formula; case; theory; remark; ¹³⁹La Fermi contact hyperfine coupling [MHz]; anisotropic HF constant b of ¹³⁹La (defined by A∥ = a + 2b) [MHz]
hexagonal La₂O₃; vacancy-nitrogen pair (VO–NO), charge 0, spin 1/2, on the O site with 6 La at a mean 2.73 Å and the O site with 4 La at a mean 2.39 Å, about Cs symmetry, nucleus: La with 6 O at 2.30 to 2.71 Å, 3.91 Å from the atom with the most spin, mean of 2 alike; DD-PBE0 on HSE06 geometries; the isotropic part lacks core polarization; 139; 23.2